cod adsorbed on Rh(211), cod: 1,5-cyclooctadiene by detailed balance with unit sticking on rev-vdW-DF2 (remark: this method missed its lab check on binding energies) => log10 of the desorption rate constant in s⁻¹ at 200 °C -10.5, log10 of the desorption rate constant in s⁻¹ at 300 °C -5.5, log10 of the desorption rate constant in s⁻¹ at 400 °C -2.0
La2Rh3Si5 (space group Ibam), r2SCAN structure, axes c < a < b by r²SCAN + spin-orbit coupling => ⟨v_F⟩ 3.22 ×10⁵ m/s
one Sb atom on free-standing monolayer h-BN with a single N vacancy, where it lands from below by r²SCAN+rVV10 (remark: this method missed its lab check) => h above the central plane of the sheet -1.84 Å
gas-phase dissociation SiHMe(OEt)2 → SiMe(OEt)2 + H by B2GP-PLYP-D3(BJ)//ωB97X-D3(BJ) (remark: not checked against measurements) => bond dissociation energy at 0 K 3.97 eV
beryllium-doped wurtzite ZnO (33.3% of cation sites), zero external stress, random alloy modelled by one Zn32Be16O48 SQS, no domain walls by LDA (remark: not checked against measurements) => elastic constant C11 262 GPa, elastic constant C12 137 GPa, elastic constant C13 123 GPa, elastic constant C33 284 GPa, elastic constant C44 57 GPa
C on O's site in a stack of amorphous Al2O3 between W(110) electrodes with 6.2 more O per nm², 1.2 Å from the outermost atomic plane of the electrode at interface 1, coordinated by 1 Al and 3 W, 8.8×10¹³ cm⁻² by LAK (remark: one site in one model; not checked against measurements) => defect formation energy with E_F fixed at the electrode's Fermi level and graphite and O2 molecules as reservoirs 4.47 eV
clean Mo(110), inhibitor layer of octylphosphonic acid (bound by OctPO3H2 → PC8H18O3* + ½ H2), in-plane cell area 1.54 nm² by r²SCAN+rVV10 (remark: this method missed its lab check on layers' densities and losses) => reaction energy per additional molecule on increasing the coverage from 3.9 to 4.6 nm⁻² -3.50 eV, reaction energy per additional molecule on increasing the coverage from 4.6 to 5.2 nm⁻² -2.32 eV, reaction energy per additional molecule on increasing the coverage from 5.2 to 5.9 nm⁻² -2.14 eV, reaction energy per additional molecule on increasing the coverage from 5.9 to 6.5 nm⁻² 6.66 eV
ZrO2:Y (Pca2₁, 12.5% cation-site substitution, 3.12% of O sites vacant for charge balance), (111) film, ε_xx = ε_yy = +2%, single SQS cell (Zr28Y4O62) by r²SCAN+rVV10 (remark: the polar phase is strongly distorted; a more distorted form of the stress-free polar phase is lower) => average Bader charge of Y 2.26 e, average Bader charge of Zr 2.68 e, average Bader charge of O -1.36 e
Si(100)-(2×1), with one H on each dimer atom, etch step (*Si)SiF3 + HF(g) + H2O(g) → *SiH + H2O(g) + SiF4(g) (HF breaking the last Si-Si back bond, with H2O as the proton's relay; once the site has reacted with 2 HF), 1.18 nm² cell by r²SCAN+rVV10 (remark: not checked against measurements) => total adsorption energy of both molecules before reaction, negative if bound -0.85 eV, overall reaction energy, separated reactants to separated products -1.50 eV, reaction energy from the separated reactants to the adsorbed products, before desorption -2.06 eV, total desorption energy of both gaseous products 0.56 eV
Mn–Bi pair (neutral atoms, isolated), pair energy minus the sum of the isolated-atom energies, lowest state found by scalar-relativistic LDA (remark: not checked against measurements; lacks spin-orbit coupling, which matters here) => interaction potential at an internuclear distance of 1 Å 193.9 eV, interaction potential at an internuclear distance of 1.1 Å 126.9 eV, interaction potential at an internuclear distance of 1.2 Å 82.75 eV, interaction potential at an internuclear distance of 1.3 Å 53.75 eV, interaction potential at an internuclear distance of 1.4 Å 35.13 eV, interaction potential at an internuclear distance of 1.5 Å 22.48 eV
reaction Ru(C6H6)(chd)* → Ru(cyclo[CH2CHCHCHCHCH])(C6H6)* + H* on Ru(0001) precovered with 10.1 H per nm², 1.59 nm² cell, chd: 1,3-cyclohexadiene by harmonic transition-state theory on rev-vdW-DF2 (remark: this method missed its lab check on clean surfaces' barriers; the search may have missed a lower arrangement of the layer; any barrier to entering the layer is left out; may be too fast, as any rise to the separated fragments isn't counted) => log10 of the unblocked reaction probability per gas-surface encounter at 300 °C (no blocking by the layer) -1.6
initially bare MgO(100) with 11.4 O per nm² removed and 2 F put in place of each, 1.41 nm² slab cell by r²SCAN+rVV10 (remark: a rebuilt layer, which a real surface needn't reach; the slab may be too thin) => Bader charge averaged over added fluorine atoms that each bind 3 Mg and sit over 0.6 Å below one or more of those -0.92 e, average bond distance r(F–Mg) for added F located more than 0.6 Å below the topmost of its 3 bonded Mg 1.988 Å
polar orthorhombic (Pca21) ZrO2 with Ba on 3.12% of the cation sites and compensating vacancies on 1.56% of the O sites, (111) film at +3% biaxial strain, one quasi-random Zr31BaO63 cell, uniform polarization reversal with the polar and spacer layers swapping roles by r²SCAN+rVV10 => average anion displacement relative to the cations 0.454 Å, path-averaged Z* per anion -1.95 e
P–W pair (neutral atoms, isolated), lowest-lying electronic state obtained by scalar-relativistic r²SCAN => E(HOMO) at a distance of 1.2 Å -3.69 eV, E(HOMO) at a distance of 1.3 Å -4.64 eV, E(HOMO) at a distance of 1.4 Å -4.18 eV, E(HOMO) at a distance of 1.5 Å -4.77 eV, E(HOMO) at a distance of 1.6 Å -4.70 eV, E(HOMO) at a distance of 1.8 Å -4.81 eV
ZrO2:Gd (Pca2₁, 6.25% cation-site substitution, 1.56% of O sites vacant for charge balance), fully relaxed, single Zr30Gd2O63 SQS by r²SCAN (remark: not checked against measurements) => Hill bulk modulus, B_H 205 GPa, shear modulus (Voigt–Reuss–Hill average) 95 GPa
B3-type AlN with Sc at 41.7% cation-site occupancy, fully relaxed, single Al28Sc20N48 SQS by HSE06 on r²SCAN+rVV10 geometries (remark: not checked against measurements) => total energy relative to the wurtzite structure 118.5 meV per formula unit